First-principles data

At the WC level, GaAl2P3 in P3m1 shows a calculated direct band gap of 1.865 eV.
According to PBEsol, the (100) surface plane of Ni6Se2Si in I4mm (3.5 Å film) has a work function Φ of 4.75 eV.
At the PBE level, the (111) surface of AuIn2 in Fm-3m (15.5 Å film) shows an E_surf of 0.47 J/m2.
At the LDA level, Ge3Sn in R3m shows a DOS within ~0.2 eV of E_F of 0.059 states/eV per atom.
According to LDA, the (010) surface of In2Al2PAs3 in Cm (6.2 Å film) has an ionization potential of 5.30 eV.
At the PBE level, a neutral Li-on-Sn antisite (next to 13 Li and 1 Sn) in Li7Sn2 in Cmmm (36-atom cell, Sn-rich) shows an E_form of 2.01 eV.
According to r2SCAN, Zn substituting for Al in In3AlN4 in Pm (1 in 4) has a lattice parameter a of 5.574 Å, a unit-cell parameter b of 3.434 Å, a unit-cell parameter c of 5.972 Å, an avg. dopant–NN distance (4 neighbors) of 2.086 Å and a relative change in mean atomic volume of 0.949 %.
At the PBE+D3(BJ) level, a (001)-oriented film of IK (about 10 Å thick) shows a conduction band minimum below the vacuum level of 1.64 eV.
According to MACE-MPA-0 (machine-learned potential), a neutral Ge-site vacancy in a sheet of GeSb2SeTe3 (28-atom cell, from the pure elements) has an E_form of 1.02 eV.
At the RPBE level, the (101) surface of Zr2Si in I4/mcm (6.2 Å film) shows a DOS within ~0.2 eV of E_F of 1.001 states/eV per atom.
According to PBE, the (100) surface of IrNiGeSi in Pmn21 (7.1 Å film) has an average nearest-neighbour interatomic distance of 2.338 Å, a slab thickness d between the centres of the outermost atoms of 5.628 Å and a separation of the closest pair of atoms of 2.257 Å.
At the PBEsol level, a neutral S vacancy in LiSbS3 in R3c (30-atom cell) shows a calculated largest E_g near the Fermi energy of 0.257 eV and a calculated energy gap between occupied and unoccupied states of 0.257 eV.
At the PET-MAD-S 1.6 (machine-learned potential) level, In2STe in Pmn2_1 shows a modulus of rigidity (Hill average) of 16.58 GPa, a Young's modulus E in the Hill approximation of 40.98 GPa, a ν_VRH of 0.236, a v_L (polycrystal) of 2.949 km/s, a transverse sound velocity v_t of the polycrystalline aggregate of 1.734 km/s and a Debye temperature derived from elastic moduli of 185.6 K.
When In (tetragonal, I4/mmm) is measured, the work function is 4.12 eV. According to PBEsol, the (001) surface plane of In in I4/mmm (11.2 Å film) has a work function Φ of 4.09 eV.
Experimentally, Al2O3 (phase not stated) has a mean surface energy of 0.905 J/m² (face). According to SevenNet-l3i5 (machine-learned potential), the (11-20) surface plane of Al2O3 in R-3 (7.2 Å film) has an E_surf of 1.61 J/m2.
At the PBE level, the (100) surface of Co2NiSi6 in Immm (7.6 Å film) shows an average nearest-neighbour interatomic distance of 2.319 Å, a slab thickness d between the centres of the outermost atoms of 5.878 Å and a separation of the closest pair of atoms of 2.289 Å.
At the PBE level, BaSrTiVO6 in Pmmm shows a DOS within ~0.4 eV of E_F of 0.238 states/eV per atom and a spin polarization ratio near the Fermi energy of 69.46 %.
According to PBE, the (100) surface plane of Al3N4Y in C2/m (19.8 Å film) has an ionization potential of 3.65 eV.
At the MACE-MPA-0 (machine-learned potential) level, Ti2PdAu in Pmm2 shows a bulk modulus B of 151 GPa.
According to PBE, HfZrN2 in P-6m2 has a lattice parameter a of 3.171 Å, a unit-cell parameter c of 5.469 Å, a ρ of 10.38 g cm⁻³, an average nearest-neighbour interatomic distance of 2.278 Å and a separation of the closest pair of atoms of 2.272 Å.
According to revPBE+D3(BJ), Al3Ga2In3N8 in Cm (remark: doubtful: it includes the strain energy of another functional's geometry) has a formation energy from the elements of -0.54 eV atom⁻¹.
At the PBEsol level, a neutral Zn-on-Cd antisite in CdZn2S2Se in Imm2 (30-atom cell) shows an average outward displacement of the defect's nearest neighbors of -0.153 Å and a maximum host-atom displacement Δr_max of 0.156 Å.
At the r²SCAN+D3(BJ) level, Ga4S2SeTe in Cm (remark: doubtful) shows an average electron effective mass of 0.21 m₀.
At the r²SCAN+D3(BJ) level, a Te dopant on a Se site (next to 3 W) in S3SeTaW in P3m1 (1 in 6) shows a lattice parameter a of 3.286 Å, a unit-cell parameter c of 24.98 Å, an avg. dopant–NN distance (3 neighbors) of 2.712 Å and a relative change in mean atomic volume of 0.949 %.